With HSE, we obtain for a L12 GeNi₃(311) slab (4.3 Å thick layer) a theoretical band gap of 0.00 eV.
With GGA-PBEsol, we obtain for the (11-20) surface of Sc4ZnC2Bi (P-6m2) (8.4 Å film) a work function of 2.92 eV.
With vdW-DF-C09, we obtain for a tetragonal AuMg₆Zn(100) slab (I4/mmm, #139) (6.8 Å thick layer) a density of states within about 0.2 eV of the Fermi level of 0.377 states/eV per atom.
Calculations on Zn replacing Cd in trigonal CdNa₂STe (P3m1, #156) (1 in every 9 substituted) with M08-SO yield a theoretical widest gap near the Fermi level of 3.763 eV and a theoretical gap between filled and empty levels of 3.763 eV.
Calculations on a monoclinic Ga₃La(100) slab (C2/m, #12) (10.9 Å thick layer) with PBEsol+D3(BJ) yield a work function of 3.78 eV.
Calculations on a neutral interstitial Cu atom in monoclinic Cl₂I₂Zr (P2/c, #13) (30-site supercell, all Δμ = 0 relative to the elemental phases) with N12 (remark: doubtful: it includes the strain energy of another functional's geometry) yield a formation energy of 0.98 eV.
With SCAN+rVV10, we obtain for an orthorhombic CdPb₂Te₃(001) slab (Immm, #71) (6.6 Å thick layer) a work function of 4.44 eV.
Calculations on a free-standing 2D crystal of rhombohedral S₂Sn (R-3m, #166) (layer count 1) with rVV10 yield an electron effective mass of 0.40 electron masses.
Calculations on a tetragonal Se₄Zr₅(110) slab (I4/m, #87) (7.3 Å thick layer) with r²SCAN yield a work function of 3.48 eV.
With OFR2, we obtain for trigonal NiO₈Re₂ (P-3m1, #164) a largest spin moment on one atom of 1.622 μB.
With vdW-DF-C09, we obtain for the (110) surface of La2AuP2O (C2/m) (4.0 Å film) (remark: doubtful: it includes the strain energy of another functional's geometry) a surface energy of 1.22 J/m².
With LDA, we obtain for a (111) slab of ordered Mg₂Si₀.₂₅Sn₀.₇₅ (thickness ~12 Å, Zn replacing the outermost Mg atoms) a theoretical band gap of 0.00 eV.
Calculations on orthorhombic P₂Sc₃ (Pnma, #62) with r²SCAN+D3(BJ)-ATM yield a density of states within about 0.4 eV of the Fermi level of 0.669 states/eV per atom.
With TM, we obtain for a trigonal AsN₂U₂(11-20) slab (P-3m1, #164) (7.6 Å thick layer) a density of states within about 0.2 eV of the Fermi level of 1.077 states/eV per atom, a spin polarisation near the Fermi level of 85.92 % and a largest spin moment on one atom of 1.602 μB.
Calculations on Pd substituting for Ge in GeSb2Te4 (R3m) (1 in 7) with PBE0 yield a net spin moment of the cell of 2 μB and a largest spin moment on one atom of 0.575 μB.
Calculations on P replacing Se in a sheet of ordered MoSSe₀.₅Te₀.₅ (1 in every 6 substituted) with r²SCAN (remark: doubtful) yield an ionization energy of 5.16 eV.